Calculated properties

Crystal; Space group; System; Functional; Remark; Result
InCuPtHf; F-43m; -; LDA; -; volume 16.2 Å³/atom
Y2MnIr4As3; P-4m2; -; PBEsol+DMFT; not the ground state; calculated band gap 0.00 eV
ordered TiAuAl0.5In0.5; P-4m2; -; HSEsol+SOC; -; bulk modulus 138 GPa
Ga3Se2S; Immm; -; PET-MAD-S 1.6 (machine-learned potential); -; bulk modulus 66 GPa
Pd3Sc2Y; P4/mmm; at 10 GPa; LDA; -; density of states within about 0.2 eV of the Fermi level 0.671 states/eV per atom
Al5IrFe4; P4/mmm; (001) biaxial strain, ε = +1.6%; PET-OMat-S (machine-learned potential); -; volume 12.4 Å³/atom
BiIn5Ag2Ni2; P3m1; (0001) biaxial strain, ε = +1.5%; GGA-PBEsol; doubtful; density of states within about 0.2 eV of the Fermi level 0.458 states/eV per atom
lanthanum iodide; -; isolated sheet; GGA-PBEsol; -; "mean distance to the nearest neighbour 3.210 Å; height between the outermost atoms 4.825 Å; lattice constant a 4.363 Å; lattice constant b 9.910 Å; mean distance from the La site to its 8 nearest neighbours 3.271 Å"
MnAl; P4/mmm; -0.75% uniaxial strain along [001]; GGA-PBEsol; -; mean transverse strain 0.263 %
FeIr8; I4/mmm; -; PBEsol+SOC; -; net moment 0.18 μB/atom
VCu; P4/mmm; -; LDA; -; "density of states within about 0.2 eV of the Fermi level 1.240 states/eV per atom; mean Fermi velocity 3.668 10⁵ m/s"
CuSc2O4; I4/mmm; -; GGA-PBEsol; -; volume 10.4 Å³/atom